Calculated properties

Q: What does PET-MAD-S 1.6 (machine-learned potential) give for PbSiGe2 [R3m, No. 160]?
A: The enthalpy of formation is 0.2 eV/atom.

Q: What does PET-OMat-S (machine-learned potential) give for AuGaTe2 [R3m, No. 160]?
A: The enthalpy of formation is -0.2 eV/atom.

Task: estimate the optB88-vdW result for a 2D slab of LiTa2S4 [P-3m1, No. 164] (1 layer thick) (remark: doubtful: it includes the strain energy of another functional's geometry).
Answer: enthalpy of formation -1.4 eV/atom

Task: estimate the PBE+D3(BJ) result for a 2D slab of TaSSe [P21/m, No. 11] (1 layer thick).
Answer: enthalpy of formation -0.9 eV/atom

Q: What does LDA give for NbW3O8 [C222, No. 21]?
A: The enthalpy of formation is -2.4 eV/atom.

Task: estimate the PET-OMat-S+D3(BJ) (machine-learned potential) result for CsKAg4Cl4IBr [Pm] (remark: doubtful: it relaxed to a cell whose proportions differ from the given one's by over 8%).
Answer: enthalpy of formation -1.1 eV/atom

Task: estimate the PBE+D3(BJ) result for Bi4Se3S2Te [Cm, No. 8].
Answer: enthalpy of formation -0.4 eV/atom

Q: What does LAK give for Li2TaNbS6 [R3, No. 146] (remark: doubtful: it includes the strain energy of another functional's geometry)?
A: The enthalpy of formation is -1.2 eV/atom.

Q: What does PBEsol give for Nb2Pt2SSe7 [Pm, No. 6] (remark: doubtful: it includes the strain energy of another functional's geometry)?
A: The enthalpy of formation is -0.6 eV/atom.

Q: What does PBEsol give for ZnCd2F2Br4 [I4/mmm, No. 139]?
A: The enthalpy of formation is -1.2 eV/atom.

Q: What does r2SCAN+D3(BJ) give for Ga2SeS [R3m] (remark: doubtful: it includes the strain energy of another functional's geometry)?
A: The enthalpy of formation is -0.7 eV/atom.

Task: estimate the r2SCAN+D3(BJ)-ATM result for orthorhombic ruthenium diboride (remark: doubtful: it includes the strain energy of another functional's geometry).
Answer: enthalpy of formation -0.3 eV/atom

Task: estimate the PBE result for CaMgRb2F6 [Fm-3m, No. 225].
Answer: enthalpy of formation -3.4 eV/atom

Task: estimate the PET-OMat-S (machine-learned potential) result for Sc2Ge2SeS4 [P3m1] (remark: doubtful: it includes the strain energy of another functional's geometry).
Answer: enthalpy of formation -1.1 eV/atom

Q: What does rVV10 give for Ge4SSe3 [Pm, No. 6]?
A: The enthalpy of formation is -0.3 eV/atom.

Q: What does WC give for TiBiRu2O6 [R3, No. 146] (remark: doubtful: it includes the strain energy of another functional's geometry)?
A: The enthalpy of formation is -1.4 eV/atom.

Q: What does PET-OMat-S (machine-learned potential) give for Bi2Se2S [Pnma, No. 62]?
A: The enthalpy of formation is -0.3 eV/atom.

Q: What does PBE give for Si5C [I-4m2, No. 119] (remark: doubtful: it includes the strain energy of another functional's geometry)?
A: The enthalpy of formation is 0.2 eV/atom.

Q: What does LDA give for LiNi2Sn [Fm-3m, No. 225] (remark: doubtful: it includes the strain energy of another functional's geometry)?
A: The enthalpy of formation is -0.3 eV/atom.

Task: estimate the MACE-MPA-0 (machine-learned potential) result for WC-type chromium monocarbide.
Answer: enthalpy of formation 0.1 eV/atom

Task: estimate the PBEsol result for GaAl5As6 [Pm].
Answer: enthalpy of formation -0.4 eV/atom

Task: estimate the PBEsol result for YScIn2N4 [R3m, No. 160].
Answer: enthalpy of formation -0.9 eV/atom

Q: What does PET-OMAD-S (machine-learned potential) give for BiBa3N [P63/mmc]?
A: The enthalpy of formation is -0.9 eV/atom.

Task: estimate the PBE result for Hf3SnGe2Si2O16 [P1, No. 1] (remark: doubtful: it includes the strain energy of another functional's geometry).
Answer: enthalpy of formation -2.4 eV/atom

Q: What does PBEsol give for NbV3O8 [P2/m, No. 10] (remark: doubtful: it includes the strain energy of another functional's geometry)?
A: The enthalpy of formation is -2.6 eV/atom.

Q: What does revPBE give for CuGaOS [P3m1] (remark: doubtful: it includes the strain energy of another functional's geometry)?
A: The enthalpy of formation is -0.6 eV/atom.

Q: What does LDA give for Cs2NO8I [I-4m2, No. 119]?
A: The enthalpy of formation is -0.7 eV/atom.

Q: What does r2SCAN+rVV10 give for WMo3SeTe7 [P3m1, No. 156] (remark: doubtful: it includes the strain energy of another functional's geometry)?
A: The enthalpy of formation is -0.3 eV/atom.

Task: estimate the PBE result for Y3BiO4SeS [Amm2, No. 38] (remark: doubtful: it includes the strain energy of another functional's geometry).
Answer: enthalpy of formation -2.5 eV/atom

Task: estimate the PBEsol result for Sc2InGaO6 [R3, No. 146].
Answer: enthalpy of formation -2.7 eV/atom

Q: What does LDA give for Li2SeS [P63mc, No. 186]?
A: The enthalpy of formation is -1.0 eV/atom.

Q: What does PET-MAD-S 1.6+D3(BJ) (machine-learned potential) give for BiSb3Se4Te2 [Pm, No. 6]?
A: The enthalpy of formation is -0.2 eV/atom.